| crystal | case | functional | result |
|---|---|---|---|
| the second intermediate in the aqueous oxidation of the Ge-Sn bond of GeF3-SnH3 (a cluster model of GeSn) by H2O2 | 3 further explicit waters, etchant at 1 mol/L, multistep oxidation; at this point: with the bond broken and nothing in its place | ωB97M-V/SMD//B3LYP-D4 | IAO charge on the central Ge atom 1.01 e; IAO charge q(Sn) of the leaving atom 1.10 e |
| third transition state in the aqueous cleavage of the Ge-Ge bond of GeH2(OH)-GeH3 (a cluster model of germanium) by NH2O⁻ | 3 further explicit waters, etchant at 1 mol/L, associative path; at this point: H transfer | ωB97M-V/SMD//B3LYP-D4 | IAO charge on the central Ge atom 1.13 e; IAO charge q(Ge) of the leaving atom -0.07 e |
| second intermediate in the aqueous oxidation of the Ge-Si bond of Ge(SiH3)(OH)F-SiH3 (a cluster model of SiGe) by HO2⁻ | 3 further explicit waters, etchant at 1 mol/L, multistep oxidation; at this point: with the bond broken and nothing in its place | ωB97M-V/SMD//B3LYP-D4 | IAO charge on the central Ge atom 0.44 e; IAO charge q(Si) of the leaving atom 1.01 e |
| the third transition state in the aqueous cleavage of the Ge-Si bond of Ge(SiH3)2(OH)-SiH3 (a cluster model of SiGe) by water (helped by NH3) | 3 further explicit waters, etchant at 1 mol/L, associative path; at this point: H transfer | ωB97M-V/SMD//B3LYP-D4 | IAO charge on the central Ge atom 0.81 e; IAO charge q(Si) of the leaving atom -0.02 e |
| third transition state in the aqueous cleavage of the Ge-Ge bond of Ge(OGeH3)2(GeH3)-GeH3 (a cluster model of germanium under its native oxide) by HF | 3 further explicit waters, etchant at 1 mol/L, associative path; at this point: H transfer | ωB97M-V/SMD//B3LYP-D4 | IAO charge on the central Ge atom 1.37 e; IAO charge q(Ge) of the leaving atom -0.19 e |
| the second intermediate in the aqueous cleavage of the Ge-Ge bond of Ge(OGeH3)2(GeH3)-GeH3 (a cluster model of germanium under its native oxide) by HF2⁻ | 3 further explicit waters, etchant at 1 mol/L, direct path with no adduct; at this point: with the bond broken and a new group on the center | ωB97M-V/SMD//B3LYP-D4 | IAO charge on the central Ge atom 1.37 e; IAO charge q(Ge) of the leaving atom -0.34 e |